* zinc-blende GaP, Sn atom occupying a P lattice site (SnP), charge +1, spin 1, about C3v symmetry, nucleus: P with 4 Ga at 2.32 to 2.37 Å, 3.99 Å from the atom with the most spin, mean of 3 alike: PBEsol on HSE06 geometries (remark: the ground state is unsure; the isotropic part lacks core polarization; in a test radical the isotropic part was over 25% off the all-electron value) isotropic ³¹P hyperfine coupling a 3.83 MHz, axial ³¹P hyperfine coupling b (A∥ = a + 2b) 4.94 MHz